First-principles data

DD-r2SCAN gives a Fe-on-La substitution in A-La2O3 (total spin moment of 6 μB in the +1 charge state and 5 μB in the 0 charge state) a mass-weighted displacement ΔQ between the charge states (+1/0) of 3.54 amu^½ Å and a largest displacement of an atom between the charge states (+1/0) of 0.22 Å.
HSE06 predicts that As substituting for Ga near the interface between Al2O3 and As-terminated GaAs(001) (2.5 Å into GaAs from interface 2, lower As-terminated (001) GaAs against Al2O3, site bonded to 4 As) (remark: one site in one model; this method missed its lab check; includes rebonding) has a mass-weighted displacement ΔQ between the charge states (+2/0) of 12.2 amu^½ Å.
DD-r2SCAN gives a vacancy–H defect pair (Va_Si–H_i) in zinc-blende Si0.5Ge0.5 (ordered alloy, total magnetic moment 0 μB for q = +1 and 1 μB for q = 0) a mass-weighted displacement ΔQ between the charge states (+1/0) of 3.61 amu^½ Å and a largest displacement of an atom between the charge states (+1/0) of 0.23 Å.
r2SCAN gives a Li–Sc defect pair (Li_Ga–Sc_Ga) in hexagonal GaN (total spin moment of 2 μB in the 0 charge state and 1 μB in the -1 charge state) (remark: the spin is unsure) a mass-weighted displacement ΔQ between the charge states (0/-1) of 1.04 amu^½ Å and a largest displacement of an atom between the charge states (0/-1) of 0.11 Å.
DD-r2SCAN predicts that a Se–Zn defect pair (Se_Si–Zn_Si) in diamond cubic Si in Fd-3m, No. 227 (total spin moment of 1 μB in the +1 charge state and 0 μB in the 0 charge state) has a mass-weighted displacement ΔQ between the charge states (+1/0) of 1.15 amu^½ Å and a largest displacement of an atom between the charge states (+1/0) of 0.07 Å.
DD-r2SCAN predicts that a Ti–vacancy defect pair (Ti_Si–Va_N) in β-Si3N4 (N sublattice position coordinated by 3 Si atoms, mean separation 1.73 Å, total spin magnetization 0 μB (charge state -1), 1 μB (charge state -2), metastable state of the -2 defect) has a mass-weighted displacement ΔQ between the charge states (-1/-2) of 1.02 amu^½ Å and a largest displacement of an atom between the charge states (-1/-2) of 0.10 Å.
r2SCAN gives Mg on Si's site next to a vacancy of Si in 4H-SiC in P63mc (on the hexagonal site of Si and the quasi-cubic site of Si, net spin 2 μB at charge -2 and 3 μB at charge -3) (remark: the same atoms are lower as another defect; the spin is unsure; may be a broken-symmetry spin state; the pair isn't bound at some charges) a mass-weighted displacement ΔQ between the charge states (-2/-3) of 0.61 amu^½ Å and a largest displacement of an atom between the charge states (-2/-3) of 0.05 Å.
HSE06 predicts that V_O near the Al2O3/In0.5Ga0.5As(001) interface (As-terminated In0.5Ga0.5As) (1.3 Å into the amorphous Al2O3 from interface 2, the lower As-terminated (001) face of In0.5Ga0.5As against Al2O3, at a site bonded to 3 Al) (remark: one site in one model; one charge is only metastable; includes a wider rearrangement of the stack; not converged with the cell's size; this method missed its lab check; includes rebonding) has a mass-weighted displacement ΔQ between the charge states (+1/0) of 13.8 amu^½ Å.